DFT results

According to Stillinger-Weber (force field), Cd5S2Se3 in R3m (remark: without LO-TO splitting) has a top optical phonon of 367 cm-1.

At the HSE level, Al3W2V in P4/mmm, #123 (remark: doubtful: the cell isn't fully relaxed) shows a calculated band gap of 0.00 eV.

At the HSE06+D3(BJ) level, Hf3SSe2Te3 in P3m1, #156 (ε_biax = -4.5% in the (0001) plane) shows a calculated band gap of 0.00 eV.

According to GGA-PBEsol, Ca3SnF2 in Cmcm, #63 ((001) biaxial strain, ε∥ = +1.6%, ε⊥ = 0) (remark: without LO-TO splitting) has a top optical phonon of 389 cm-1.

According to rev-vdW-DF2, LaAg2Al2 in I4/mmm, #139 has a volume of 21.7 Å³/atom.

According to GGA-PBEsol, RuNiCuAl3 in P4mm, #99 has a density of states within about 0.2 eV of the Fermi level of 0.384 states/eV per atom, a shear modulus (Hill average) of 86.33 GPa, a Young's modulus (Hill average) of 221.1 GPa, an elastic constant C11 of 250.6 GPa, an elastic constant C12 of 122.0 GPa and an elastic constant C13 of 135.2 GPa.

According to GGA-PBEsol, TiTaW6 in Amm2 has a bulk modulus of 280 GPa.

According to r²SCAN, Mg2Si2PSbAs2 in C2, #5 (remark: doubtful) has a static permittivity of 11.4.

At the r²SCAN+D3(BJ) level, GaAl2Te3 in C2/m shows a mean distance from Ga to its 4 nearest neighbours of 2.631 Å.

At the HSE level, ordered Ta0.5Nb0.5P in Pmm2, #25 ((010) biaxial strain, ε∥ = +1.5%, ε⊥ = 0) shows a density of states within about 0.2 eV of the Fermi level of 0.078 states/eV per atom, an energy relative to the unstrained cell of 10.12 meV/atom and a mean in-plane stress, positive in tension of 6.690 GPa.

According to GGA-PBEsol, CrFeCoSi in F-43m, #216 has a density of 7.497 g/cm³, a mean distance to the nearest neighbour of 2.411 Å, a lattice constant a of 5.568 Å and a mean distance from the Fe site to its 8 nearest neighbours of 2.411 Å.

According to PET-MAD-S 1.6 (machine-learned potential), Al4GeHfO10 in Amm2 (at 10 GPa) has a lowest optical phonon at the zone centre (negative if imaginary) of 126.6 cm⁻¹.

At the rSCAN level, TiSi2C3 in P3m1, #156 (ε_biax = +0.5% in the (10-10) plane) shows an energy relative to the unstrained cell of 0.792 meV/atom and a mean in-plane stress, positive in tension of 2.344 GPa.

At the r²SCAN+D3(BJ) level, KRbCdFCl3 in Imm2 shows a calculated band gap of 4.22 eV.

According to HSEsol, Ta3Nb4 in I4/mmm, #139 has a lowest optical phonon at the zone centre (negative if imaginary) of 33.90 cm⁻¹.

According to MACE-MPA-0 (machine-learned potential), RbKNb2O6 in I4mm, #107 (remark: doubtful: the cell and its end members may not have kept one structure) has an energy of mixing from KNbO3 and RbNbO3 in the P4mm structure of 13.07 meV/atom.